r2SCAN gives Pt₉In₂Sn (P4/mmm, #123) an ε″ (interband, 0.5 eV) of 20, an ε″ (interband, 0.75 eV) of 28, an ε″ (interband, 1 eV) of 33, an ε″ (interband, 1.25 eV) of 30, an ε″ (interband, 1.5 eV) of 36 and an ε″ (interband, 2 eV) of 42.

r2SCAN+rVV10 gives Hg₂SnS (P2₁/m, #11) an ε″ (interband, 3 eV) of 16 and an ε″ (interband, 5 eV) of 5.5.

r2SCAN gives Ca₂Y (P3̄m1, #164) an ε″ (interband, 3 eV) of 3.1 and an ε″ (interband, 5 eV) of 2.4.

r2SCAN predicts that LaRhSi (P2₁3, #198) has an ε″ (interband, 3 eV) of 13 and an ε″ (interband, 5 eV) of 7.0.

r2SCAN predicts that TiCrGaC (P6̄m2, #187) has an ε″ (interband, 3 eV) of 16 and an ε″ (interband, 5 eV) of 13.

r2SCAN gives BaPd₂Zn₉ (I4₁/amd, #141) an ε″ (interband, 0.5 eV) of 144, an ε″ (interband, 0.75 eV) of 75, an ε″ (interband, 1 eV) of 41, an ε″ (interband, 1.25 eV) of 30, an ε″ (interband, 1.5 eV) of 26 and an ε″ (interband, 2 eV) of 18.

r2SCAN gives Ca₃Rh₂Zn₃ (Cmcm, #63) an ε″ (interband, 3 eV) of 8.4 and an ε″ (interband, 5 eV) of 3.2.

r2SCAN+rVV10 gives Pt₃RhTe₈ (R3̄m, #166) an ε″ (interband, 3 eV) of 12 and an ε″ (interband, 5 eV) of 9.3.

r2SCAN predicts that Sr₂Au₅Ge (I4mm, #107) has an ε″ (interband, 0.5 eV) of 59, an ε″ (interband, 0.75 eV) of 51, an ε″ (interband, 1 eV) of 42, an ε″ (interband, 1.25 eV) of 26, an ε″ (interband, 1.5 eV) of 16 and an ε″ (interband, 2 eV) of 13.

r2SCAN predicts that SrSnGe (P3m1) has an ε″ (interband, 3 eV) of 21 and an ε″ (interband, 5 eV) of 7.7.

r2SCAN predicts that AgNbS₃ (Cmcm, #63) has an ε″ (interband, 0.5 eV) of 2.3, an ε″ (interband, 0.75 eV) of 3.5, an ε″ (interband, 1 eV) of 3.2, an ε″ (interband, 1.25 eV) of 3.2, an ε″ (interband, 1.5 eV) of 3.9 and an ε″ (interband, 2 eV) of 7.2.

r2SCAN gives Sr₂Rh₅InB₂ (P4/mbm, #127) an ε″ (interband, 3 eV) of 10 and an ε″ (interband, 5 eV) of 7.2.